Within r2SCAN+rVV10, ZnZr3N (Pmmm) is found to have a DOS within ~0.2 eV of EF of 0.553 states/eV per atom.
Within PET-OMAD-S (machine-learned potential), Ag4Pt2GaSi (P-6m2) is found to have an atomic volume of 16.8 Å3/atom.
Cd4O3S (I-42m) (under 12 GPa) was studied in DFT-r2SCAN, where its ρ equals 7.531 g/cm^3, its mean NN distance equals 2.199 Å and its mean Cd-site bond distance (CN = 3) equals 2.164 Å.
InAlPAs (P3m1) (sheared by +4.5% between the [1-100] and [0001] axes) was studied in DFT-r2SCAN, where its mean NN distance equals 2.457 Å, its minimum distance from In to its nearest neighbors equals 2.522 Å and its maximum first-shell bond length around indium equals 2.645 Å.
Sc2CSb (P6_3/mmc) was studied in TM, where its atomic volume equals 17.7 Å3/atom.
Within SevenNet-l3i5 (machine-learned potential), Zn3Al (Pm-3m) is found to have an ω_max(Γ) of the simulation cell of 214.4 1/cm.
Within vdW-DF-cx, Sc2SbBi (P63/mmc) (at 1.5 GPa) (remark: without LO-TO splitting) is found to have a highest optical phonon frequency at Γ of 253 1/cm.
Within r2SCAN+D3(BJ), TiAs2O6Br2 (P-3) is found to have a heat of formation of -1.60 eV per atom.
ErFe2Si2 (I4/mmm) (biaxially strained by -1% in the (001) plane) was studied in DFT-PBEsol, where its net spin moment equals 0.75 μB per atom.
CaMnBrCl5 (P1) was studied in PBEsol+DMFT, where its largest screened d-shell local moment in the paramagnetic phase equals 3.271 Bohr magnetons and its largest instantaneous d-shell magnetic moment equals 3.479 Bohr magnetons.
Within DFT (LDA), Mg2SiGeO6 (C2/m) is found to have a G_Hill of 109.4 GPa, a VRH Young's modulus of 277.9 GPa, an ω_max(Γ) of the simulation cell of 797.9 1/cm, a Poisson's ratio (Voigt–Reuss–Hill average) of 0.270, a polycrystalline longitudinal sound velocity of 8.516 km/s and a vt (polycrystal) of 4.779 km/s.
MgHfP2 (R-3m) was studied in DFT-HSE06, where its theoretical bandgap equals 0.00 eV.